Within PW91, HfTaCN [P3m1] is found to have a density of states within about 0.2 eV of the Fermi level of 0.202 states/eV per atom and a mean Fermi velocity of 4.829 10⁵ m/s.
Within DFT (r2SCAN), hexagonal close-packed zirconium (under 4.5 GPa pressure) is found to have a density of states within about 0.2 eV of the Fermi level of 0.825 states/eV per atom and a mean Fermi velocity of 3.864 10⁵ m/s.
B2 TiRu [Pm-3m, #221] (under 4.5 GPa pressure) was studied in DFT (PBEsol), where its density of states within about 0.2 eV of the Fermi level equals 0.252 states/eV per atom, its mean Fermi velocity equals 7.502 10⁵ m/s, its Drude plasma energy (mean over directions) equals 5.120 eV and its resistivity times mean free path, ρλ (mean over directions) equals 13.93 10⁻¹⁶ Ω m².
Within DFT (PBEsol), CsCl-type PdMg is found to have a density of states within about 0.2 eV of the Fermi level of 0.451 states/eV per atom and a mean Fermi velocity of 7.835 10⁵ m/s.